MnPtCo3Ni3 intermetallic in Amm2 by DFT-PBEsol => a 3.587 Å, b-axis lattice constant 7.020 Å, unit cell dimension c 7.204 Å, density 11.04 g/cm³, mean distance to the closest neighbouring atom 2.481 Å, shortest Mn–neighbor distance in the first coordination shell 2.483 Å
Te2AsPCl2 in Cm by HSE06+D3(BJ) (remark: without LO-TO splitting) => ω_max(Γ) 351 cm^-1
CoRh3Bi4P4 (cobalt rhodium bismuth phosphide) in P1, -3% biaxial strain parallel to (100), zero out-of-plane strain by DFT (r2SCAN) (remark: doubtful) => strain-induced change in total energy 34.66 meV atom⁻¹
Hf2ZrO (hafnium zirconium oxide) in Cc, (001) in-plane biaxial strain of +0.5% by HISS => cell volume per atom 17.5 Å3/atom
Zr3NbGa2C2 (zirconium niobium gallium carbide) in P-6m2 by MACE-MPA-0 (machine-learned potential) => compression modulus 126 GPa
NiPd5Si3 (nickel palladium silicide) in I-4m2, -1.5% axial strain in the [100] direction by DFT-PBEsol => cell volume per atom 14.6 Å3/atom
CoFePdNi intermetallic in P2/m by DFT-PBEsol => DOS near E_F (about ±0.2 eV) 0.845 states/eV per atom, average Fermi velocity 3.112 10⁵ m/s, spin polarisation in the vicinity of the Fermi level -66.78 %, shear modulus (VRH average) 103.0 GPa, modulus of elasticity (Hill average) 266.0 GPa, largest local magnetic moment (spin contribution) 2.830 μ_B
ZnOsPd6 intermetallic in P4/mmm by PBEsol+DMFT => computed E_gap 0.00 eV
TiRhPdGa in F-43m by PET-OMat-S (machine-learned potential) (remark: without LO-TO splitting) => ω_max(Γ) 204 cm^-1
YWAs3 (yttrium tungsten arsenide) in P21/m, (001) in-plane biaxial strain of -0.5% by DFT-PBEsol => reflectance at 589 nm 39.27 %, 589 nm refractive index 2.623, k (589 nm) 2.037, 193 nm refractive index 1.541, k (193 nm) 1.732
Sc2ZnSnN4 in Pm by DFT-PBEsol => min. optical phonon freq. at Γ (imag. as negative) 99.55 cm^-1
PdRu6Sn4 intermetallic in P3m1 by DFT-PBEsol => density 10.85 g/cm³, mean distance to the closest neighbouring atom 2.615 Å, a 4.397 Å, unit cell dimension c 10.86 Å, mean first-shell distance at the Ru site 2.845 Å